Calculated properties

* Mg3Pt2AuGa3 (P-62m): r2SCAN+SOC (remark: doubtful) electronic density of states near the Fermi level (within about 0.2 eV) 0.329 states/eV per atom
* NiPtCo<sub>4</sub> (P6/mmm), at 3 GPa: LDA electronic density of states near the Fermi level (within about 0.2 eV) 1.199 states/eV per atom, spin polarisation of the electronic states near the Fermi level -76.92 %, highest spin moment of any atom 1.701 μB
* Co<sub>5</sub>Rh (P4/mmm), on the lattice of RhCu5: HSE06 electronic density of states near the Fermi level (within about 0.2 eV) 0.509 states/eV per atom, spin polarisation of the electronic states near the Fermi level -57.06 %, highest spin moment of any atom 2.149 μB
* Sc<sub>3</sub>Se<sub>2</sub>S<sub>2</sub> (C2/m): MS-PBEl electronic density of states near the Fermi level (within about 0.2 eV) 0.284 states/eV per atom
* TiMoAuAl (Pmmm): HSE06 electronic density of states near the Fermi level (within about 0.2 eV) 0.409 states/eV per atom, mean magnitude of the group velocity on the Fermi surface 4.237 10⁵ m/s
* Sn<sub>2</sub>Au<sub>2</sub>LaBa (P-3m1): r²SCAN electronic density of states near the Fermi level (within about 0.2 eV) 0.593 states/eV per atom
* GaNiPdBa (R3m): LDA electronic density of states near the Fermi level (within about 0.2 eV) 0.499 states/eV per atom, mean magnitude of the group velocity on the Fermi surface 4.449 10⁵ m/s
* Sc<sub>2</sub>LaNO<sub>2</sub> (P-3m1): PBEsol electronic density of states near the Fermi level (within about 0.2 eV) 0.225 states/eV per atom, G<sub>VRH</sub> 120.9 GPa, VRH Young's modulus 295.3 GPa, c<sub>11</sub> 334.3 GPa, c<sub>12</sub> 88.17 GPa, c<sub>13</sub> 108.5 GPa
* MnZr<sub>3</sub>O (Pm-3m): AM05 electronic density of states near the Fermi level (within about 0.2 eV) 0.848 states/eV per atom, spin polarisation of the electronic states near the Fermi level -15.09 %, highest spin moment of any atom 3.205 μB
* InAuNi (Imma), +3% uniaxial strain along [010], other dimensions held: OFR2 electronic density of states near the Fermi level (within about 0.2 eV) 0.430 states/eV per atom, ΔE vs. the undeformed cell 6.484 meV per atom, applied uniaxial stress (σ > 0 for tension) 3.918 GPa
* CuInLa<sub>2</sub>Si<sub>2</sub> (P-6m2): MS-PBEl electronic density of states near the Fermi level (within about 0.2 eV) 0.613 states/eV per atom
* InSb (I4<sub>1</sub>/amd): SOGGA electronic density of states near the Fermi level (within about 0.2 eV) 0.503 states/eV per atom
* Zr4ZnGa (I422): SCAN electronic density of states near the Fermi level (within about 0.2 eV) 0.845 states/eV per atom
* Cu<sub>2</sub>Sc (P6/mmm), on the lattice of ScZn2: HSE06 electronic density of states near the Fermi level (within about 0.2 eV) 0.573 states/eV per atom, mean magnitude of the group velocity on the Fermi surface 5.722 10⁵ m/s
* TaNi (P4/mmm): optB88-vdW electronic density of states near the Fermi level (within about 0.2 eV) 0.974 states/eV per atom, mean magnitude of the group velocity on the Fermi surface 4.584 10⁵ m/s, direction-averaged Drude plasma frequency 6.517 eV, ħω_p,ab 6.594 eV, Drude plasma energy ħω_p along the c axis 6.359 eV, ρ × λ (directional average) 5.980 10⁻¹⁶ Ω m²
* D022 VPd3 (I4/mmm), +3% shear strain between [100] and [001]: r²SCAN electronic density of states near the Fermi level (within about 0.2 eV) 0.815 states/eV per atom, mean magnitude of the group velocity on the Fermi surface 3.329 10⁵ m/s, spin polarisation of the electronic states near the Fermi level 42.13 %, highest spin moment of any atom 1.462 μB, ΔE vs. the undeformed cell 4.656 meV per atom, shear stress component 3.422 GPa